Computed values

polar orthorhombic (Pca21) HfO2 with La on 3.12% of the cation sites and Ta on 3.12% of the cation sites, stress-free, one quasi-random Hf30LaTaO64 cell, uniform polarization reversal through the tetragonal structure; r²SCAN+rVV10; V‡ per cation site: 33.50 Å3; calculated band gap E_g (at the transition state): 4.4 eV
polar Pca2₁ phase of ZrO2 with 9.38 cat.% Ba and compensating vacancies on 4.69% of O sites, stress-free, one quasi-random Zr29Ba3O61 cell; r²SCAN+rVV10 (remark: the polar phase is strongly distorted); unit-cell volume per cation site: 35.13 Å3; average polar distortion amplitude per anion, measured from the fluorite positions: 0.196 angstrom
polar o-Hf0.5Zr0.5O2 with 3.12% of the cations replaced by Ge, stress-free, one quasi-random Zr16Hf15GeO64 cell; r²SCAN+rVV10; unit-cell volume per cation site: 33.46 Å3; average polar distortion amplitude per anion, measured from the fluorite positions: 0.267 angstrom
antipolar orthorhombic (Pbca) ZrO2 with Gd on 3.12% of the cation sites and Ta on 3.12% of the cation sites, stress-free, one quasi-random Zr30GdTaO64 cell; r²SCAN+rVV10; unit-cell volume per cation site: 33.75 Å3
polar Pca2₁ phase of ZrO2 with 6.25 cat.% Y and compensating vacancies on 1.56% of O sites, (111) film at -1% biaxial strain, one quasi-random Zr30Y2O63 cell, uniform polarization reversal with oxygen crossing the cation planes, through Pbcm; r²SCAN+rVV10; V‡ per cation site: 33.30 Å3; calculated band gap E_g (at the transition state): 3.6 eV
Sc-doped AlN in the planar-constrained layered hexagonal phase (25% cation substitution, dopants sequentially filling neighboring (0001) planes), stress-free, Al36Sc12N48 cell; r²SCAN+rVV10; unit-cell volume per cation site: 21.34 Å3; c/a axial ratio: 1.220
polar Pca2₁ phase of Hf0.5Zr0.5O2 with 18.8 cat.% Fe and compensating vacancies on 4.69% of O sites, stress-free, one quasi-random Hf13Zr13Fe6O61 cell, uniform polarization reversal with oxygen crossing the cation planes, through Pbcm; r²SCAN+rVV10 (remark: an electronic state is unsure); V‡ per cation site: 32.23 Å3; calculated band gap E_g (at the transition state): 1.3 eV
Pca21-phase HfO2 with Zr on 25% of cation sites, the Zr dopants taking adjacent cation planes normal to the polar phase's c axis in succession, stress-free, Hf24Zr8O64 cell; r²SCAN+rVV10; unit-cell volume per cation site: 33.30 Å3; average polar distortion amplitude per anion, measured from the fluorite positions: 0.286 angstrom
polar Pca2₁ phase of ZrO2 with 3.12 cat.% Ca and compensating vacancies on 1.56% of O sites, (001) film at -3% biaxial strain, one quasi-random Zr31CaO63 cell, uniform polarization reversal through the tetragonal structure; r²SCAN+rVV10; V‡ per cation site: 32.68 Å3; calculated band gap E_g (at the transition state): 4.2 eV
wurtzite GaN with 50% Gd on the cation sublattice, stress-free, one quasi-random Ga24Gd24N48 cell, lowest unconstrained path found for polarization reversal in 48 formula units; r²SCAN+rVV10 (remark: 4f levels left out); V‡ per cation site: 29.64 Å3; axial ratio c/a of the saddle-point configuration: 1.469; calculated band gap E_g (at the transition state): 1.8 eV
rock salt GaN with Zn on 6.25% of the cation sites and compensating vacancies on 2.08% of the N sites, stress-free, one quasi-random Ga45Zn3N47 cell; r²SCAN+rVV10; unit-cell volume per cation site: 18.82 Å3
wurtzite GaN with 8.33% Gd on the cation sublattice, (0001) film at 0% biaxial strain, one quasi-random Ga44Gd4N48 cell; r²SCAN+rVV10; unit-cell volume per cation site: 23.65 Å3; c/a axial ratio: 1.614; ū (cell-averaged internal parameter): 0.3792; average in-plane normal stress, (σ_1 + σ_2)/2, tension positive: 0.0 GPa
cation-deficient rocksalt GaN with 12.5% Si and 4.17% compensating vacancies on the cation sublattice, stress-free, one quasi-random Ga40Si6N48 cell; r²SCAN+rVV10; unit-cell volume per cation site: 18.22 Å3
polar Pca2₁ phase of Hf0.5Zr0.5O2 with 6.25 cat.% Sc and compensating vacancies on 1.56% of O sites, (001) film at -1% biaxial strain, one quasi-random Hf15Zr15Sc2O63 cell, uniform polarization reversal with the polar and spacer layers swapping roles; r²SCAN+rVV10; V‡ per cation site: 33.04 Å3; calculated band gap E_g (at the transition state): 4.3 eV
wurtzite GaN with Mg on 16.7% of the cation sites and Hf on 16.7% of the cation sites, stress-free, one quasi-random Ga32Mg8Hf8N48 cell, lowest unconstrained path found for polarization reversal in 48 formula units; r²SCAN+rVV10; V‡ per cation site: 24.70 Å3; axial ratio c/a of the saddle-point configuration: 1.596; calculated band gap E_g (at the transition state): 2.1 eV
rock salt GaN with Ca on 8.33% of the cation sites and Ti on 8.33% of the cation sites, stress-free, one quasi-random Ga40Ca4Ti4N48 cell; r²SCAN+rVV10; unit-cell volume per cation site: 19.57 Å3
ZrO2 (polar orthorhombic, Pca2_1) co-doped with Al on 3.12% and Sc on 3.12% of cation sites, with charge-compensating vacancies on 1.56% of the O sublattice, stress-free, one quasi-random Zr30AlScO63 cell; r²SCAN+rVV10; unit-cell volume per cation site: 33.70 Å3; average polar distortion amplitude per anion, measured from the fluorite positions: 0.259 angstrom
layered hexagonal AlN doped with 41.7 cat% Sc, held flat, clamped to the wurtzite phase's (0001) plane at +3% biaxial strain, one quasi-random Al28Sc20N48 cell; r²SCAN+rVV10; unit-cell volume per cation site: 21.96 Å3; c/a axial ratio: 1.282; average in-plane normal stress, (σ_1 + σ_2)/2, tension positive: -7.1 GPa
antipolar orthorhombic (Pbca) ZrO2 with Sr on 6.25% of the cation sites and compensating vacancies on 3.12% of the O sites, with the dopants filling adjacent cation planes in turn, normal to the polar phase's b axis, stress-free, Zr30Sr2O62 cell; r²SCAN+rVV10; unit-cell volume per cation site: 34.31 Å3
Sc:ZrO2 in the antipolar Pbca phase, 6.25 cation% Sc, with compensating V_O on 1.56% of O sites, clamped to the polar phase's (001) plane at -1% biaxial strain, in its own lowest orientation, one quasi-random Zr30Sc2O63 cell; r²SCAN+rVV10; unit-cell volume per cation site: 33.38 Å3; average in-plane normal stress, (σ_1 + σ_2)/2, tension positive: -3.1 GPa
charge-compensated Er-doped tetragonal Hf0.5Zr0.5O2 (P42/nmc) with Er on 6.25% of cation sites and vacancies on 1.56% of O sites, clamped to the polar phase's (111) plane at 0% biaxial strain, in its own lowest orientation, one quasi-random Hf15Zr15Er2O63 cell; r²SCAN+rVV10; unit-cell volume per cation site: 33.44 Å3; average in-plane normal stress, (σ_1 + σ_2)/2, tension positive: 0.3 GPa
non-polar orthorhombic (Pbcn) HfO2 with Se on 6.25% of the anion sites, stress-free, Hf32O60Se4 cell; r²SCAN+rVV10; unit-cell volume per cation site: 37.75 Å3
polar orthorhombic (Pca21) HfO2 with Y on 3.12% of the cation sites and Nb on 3.12% of the cation sites, stress-free, one quasi-random Hf30YNbO64 cell, uniform polarization reversal through the tetragonal structure; r²SCAN+rVV10; V‡ per cation site: 33.31 Å3; calculated band gap E_g (at the transition state): 3.8 eV
polar orthorhombic (Pca21) ZrO2 with Sc on 18.8% of the cation sites and compensating vacancies on 4.69% of the O sites, stress-free, one quasi-random Zr26Sc6O61 cell, uniform polarization reversal through the tetragonal structure; r²SCAN+rVV10 (remark: a more distorted form of the stress-free polar phase is lower); V‡ per cation site: 33.49 Å3; calculated band gap E_g (at the transition state): 3.8 eV